the reaction CH3OH* + Br* → CH3O* + HBr* on Mo(110) precovered with 5.3 Br per nm², 1.12 nm² cell by RPBE//rev-vdW-DF2 (remark: the layer rearranges into a higher form than its reference, and a lower one may exist) -> activation barrier with respect to the separately adsorbed reactants 1.55 eV, transition-state energy relative to the separately adsorbed products 0.60 eV
reaction Ru(cymene)(tmm)* + O* → Ru(cyclo[C(CH(CH3)2)CHCHC(CH2)CHCH])(tmm)* + OH* on Ru(0001), cymene: p-cymene, tmm: trimethylenemethane by optB88-vdW//rev-vdW-DF2 (remark: the same calculation in rev-vdW-DF2 missed its lab check) -> activation barrier with respect to the separately adsorbed reactants 1.49 eV
reaction N2H4* + Cl* → NH2NH* + HCl* on the Rh(211) surface by r²SCAN+rVV10//rev-vdW-DF2 (remark: the same calculation in rev-vdW-DF2 missed its lab check; freeing the products takes more than this barrier; the slab's lower magnetic state isn't used; a reactant or product has no intact minimum) -> activation barrier with respect to the separately adsorbed reactants 1.84 eV
reaction CH3CHC(O)CCHCHC* + O* → CH3CC(O)CCHCHC* + OH* on the Ir(111) surface by rev-vdW-DF2 (remark: this method missed its lab check) -> activation barrier with respect to the separately adsorbed reactants 1.25 eV